Computed values

Ti-Co-Ag compound Ti₂Co₂Ag [P4/mbm] / r2SCAN meta-GGA / plasma frequency: 2.67 eV / root-mean-square Fermi velocity: 2.63 ×10⁵ m/s / electrical resistivity times electron MFP: 19.8 ×10⁻¹⁶ Ω m² / smallest intraband plasma frequency: 2.57 eV / highest plasma frequency ωp in any direction: 2.88 eV / ρ0λ along the best axis: 17.3 ×10⁻¹⁶ Ω m²
K₄Ba₂GeP₄ [Cc] / r2SCAN+rVV10 shifted to the HSE06 gap / refractive index extrapolated to infinite wavelength: 2.56 / clamped-ion dielectric permittivity ε(∞): 6.56 / n(589 nm): 2.85 / long-wavelength birefringence: 0.080 / birefringence at a wavelength of 589 nm: 0.130 / E_onset (direct absorption, α = 1/μm): 1.44 eV
Cs2KLiTe2 [Ibam] / r2SCAN+rVV10 / 5p orbital population per Cs atom (occupied states): 6.0 / occupied Cs 5p band center relative to the valence band maximum: -8.58 eV / 3p orbital population per K atom (occupied states): 6.0 / occupied K 3p band center relative to the valence band maximum: -13.76 eV / 5s orbital population per Te atom (occupied states): 1.8 / occupied Te 5s band center relative to the valence band maximum: -9.11 eV
GeIrS [P21/c], 193Ir Mössbauer spectrum / r2SCAN meta-GGA / isomer shift at Ir nuclei with respect to a metallic Ir absorber: -0.60 mm/s